Simulation summary

When a pair made of substitutional yttrium on the hafnium site and the copper interstitial in m-HfO₂ (charge +1, spin 1/2, about C1 symmetry, nucleus: O with 1 Cu at 1.92 Å and 3 Hf at 2.14 to 2.21 Å, 1.92 Å from the atom with the most spin) is calculated with DD-PBE0 on HSE06 geometries, the isotropic part of the ¹⁷O hyperfine tensor is -39.8 MHz, the anisotropic ¹⁷O hyperfine coupling constant b (A∥ = a + 2b) is -16.8 MHz, the ¹⁷O NQCC is -3.26 MHz and the Voronoi atomic spin population ρ is 0.093 electrons.

When a pair made of substitutional germanium on the aluminum site and an oxygen self-interstitial in α-Al₂O₃ (charge 0, spin 1/2, about C1 symmetry, nucleus: O with 3 Al at 1.83 to 2.03 Å and 1 Ge at 1.88 Å, 3.89 Å from the atom with the most spin) is calculated with DD-PBE0 on HSE06 geometries (remark: this charge is never the stable one), the isotropic part of the ¹⁷O hyperfine tensor is -22.2 MHz, the anisotropic ¹⁷O hyperfine coupling constant b (A∥ = a + 2b) is -5.66 MHz and the Voronoi atomic spin population ρ is 0.029 electrons.

When Ga on Zr's site in monoclinic ZrO2 (P21/c) (charge 0, spin 1/2, about C1 symmetry, nucleus: O with 1 Ga at 1.91 Å and 2 Zr at 2.03 to 2.15 Å, 2.74 Å from the atom with the most spin) is calculated with r2SCAN on HSE06 geometries (remark: a lower, rearranged state exists; in a test radical the isotropic part was over 25% off the all-electron value), the isotropic part of the ¹⁷O hyperfine tensor is -5.51 MHz and the anisotropic ¹⁷O hyperfine coupling constant b (A∥ = a + 2b) is -5.67 MHz.

When a pair made of substitutional lanthanum on the zirconium site and substitutional titanium on the hafnium site in ZrHfO₄ (Pc) (polar orthorhombic phase, Hf and Zr in alternate (001) planes, charge 0, spin 1/2, about C1 symmetry, nucleus: O with 2 Zr at 2.05 to 2.18 Å and 1 Hf at 2.11 Å, 2.62 Å from the atom with the most spin) is calculated with DD-PBE0 on HSE06 geometries (remark: a lower, rearranged state exists), the isotropic part of the ¹⁷O hyperfine tensor is -6.44 MHz, the anisotropic ¹⁷O hyperfine coupling constant b (A∥ = a + 2b) is -7.77 MHz and the Voronoi atomic spin population ρ is 0.045 electrons.